Simulation summary

formula & space group & system & method & result \\
\hline
Ba1 Bi2 Ni1 O12 Sr1 Te2 & R3, rhombohedral & - & r2SCAN meta-GGA & largest atomic spin magnetic moment 1.690 μB; mixing enthalpy with respect to R-3 Ba2Bi2NiTe2O12 and R-3 Sr2Bi2NiTe2O12 4.125 meV atom⁻¹ \\
ordered Hf0.5Zr0.5PdGe & Cm, monoclinic & - & HSE06 hybrid DFT & computed bandgap energy 0.0 eV \\
Ag1 Ca2 Cu1 La2 Pd2 & Cm, monoclinic & - & r2SCAN meta-GGA & S-wave velocity of the polycrystalline material 1.766 km s⁻¹; elastic-constant Debye temperature T_D 201.1 K \\
S2 Sc4 Zn1 & P2_1/m, monoclinic & N_{S}, site fraction 1/8 & r2SCAN+D3(BJ)-ATM & electronic density of states near the Fermi level (within about 0.4 eV) 0.577 states/eV per atom \\